DFT results

Ag3Cu7 in P4mm
functional: r2SCAN
N(E) within ~0.2 eV of E_F: 0.290 states/eV per atom

Fe6PtNi2 in C2/m, (001) surface, 10.5 Å thick
functional: PBEsol
specific surface energy: 2.8 J m-2

BaInGe in P3m1, (11-20) surface, 6.8 Å thick
functional: mBEEF
N(E) within ~0.2 eV of E_F: 0.448 states/eV per atom

Ag2InGaTe4 in I-42m, neutral gallium-on-silver antisite defect, vs. pure elements, 32 atoms/cell
functional: PBEsol
energy of formation: 0.7 eV

Sc5RuPd4 in P4/mmm, (110) surface, 9.1 Å thick
functional: HSE03
theoretical VBM–CBM gap: 0.0 eV

Na2CdBrCl3 in Amm2
functional: PBEsol
m_e*: 0.40 m_0

SrIrZn2 in R-3m, (11-20) surface, 10.7 Å thick
functional: PBEsol
specific surface energy: 1.2 J m-2

Ta2Nb5 in R-3m, (0001) surface, 13.3 Å thick
functional: mBEEF
remark: doubtful: it includes the strain energy of another functional's geometry
specific surface energy: 2.6 J m-2

MoZr2N3 in P21/m
functional: r2SCAN
mean Mo–neighbor distance (6 nearest neighbors): 2.269 Å

HfNi4Au in F-43m, cobalt replacing nickel, on 1 of 16 sublattice sites
functional: r2SCAN
a: 6.757 Å
doped-site bond distance d_avg, averaged over the 6 nearest neighbours: 2.378 Å
change in cell volume per atom: 0.341 %

La2InGe in Amm2, neutral germanium vacancy, simulation box of 28 atoms
functional: HSE06
N(E) within ~0.4 eV of E_F: 0.784 states/eV per atom

Ru2Si in Pnma
functional: r2SCAN
N(E) within ~0.4 eV of E_F: 0.742 states/eV per atom

CdZn2STe2 in P3m1, (11-20) surface, 4.2 Å thick
functional: r2SCAN
specific surface energy: 0.3 J m-2

MgZn3SeTe3 in R3m, neutral selenium-on-tellurium antisite defect (site 3 of 3), vs. pure elements, 32 atoms/cell
functional: r2SCAN
energy of formation: -0.5 eV

Cu3NiV4O14 in P1
functional: HSEsol
theoretical VBM–CBM gap: 2.9 eV

Al2PAs in R-3m, neutral arsenic vacancy, simulation box of 32 atoms
functional: r²SCAN+SOC
N(E) within ~0.4 eV of E_F: 0.196 states/eV per atom

CrCoP in Pnma, (001) surface, 9.9 Å thick
functional: PBEsol
total magnetic moment per atom: 0.6 Bohr magnetons per atom

zinc telluride (ZnTe) in Pmmn, (010) surface, 13.2 Å thick
functional: PBEsol
electron affinity (EA): 3.5 eV
experiment: ZnTe (zincblende, F-43m): electron affinity = 3.53 eV (300 K)

Cd3HgZn2Te6 in P3m1
functional: r2SCAN
heat of formation: -0.5 eV atom⁻¹

cubic Laves phase NbCo2, antimony replacing cobalt, 25% Sb-doped
functional: r2SCAN
a: 6.964 Å
doped-site bond distance d_avg, averaged over the 6 nearest neighbours: 2.457 Å
change in cell volume per atom: 13.57 %

NbRu2RhAl2 in P4mm
functional: HSE06
remark: doubtful: it includes the strain energy of another functional's geometry
heat of formation: -0.9 eV atom⁻¹

Ga2Ge2O7 in P2_1/c, indium replacing germanium, on 1 of 8 sublattice sites
functional: PBEsol
theoretical HOMO-LUMO energy gap ΔE_HL: 0.287 eV

SrW2O6 in C2/m, (010) surface, 13.2 Å thick
functional: HSE06
ionization potential (IP): 6.7 eV

Ca3Pt6B2Si in C2/m, neutral boron interstitial, simulation box of 36 atoms
functional: N12
N(E) within ~0.4 eV of E_F: 0.342 states/eV per atom